Calculated properties

monoclinic AgZnAlS3 (Cm) | evGW0@r²SCAN | calculated band gap 2.80 eV
orthorhombic ordered Sn0.25Si0.75 (Fmm2) | r²SCAN | bulk modulus 72 GPa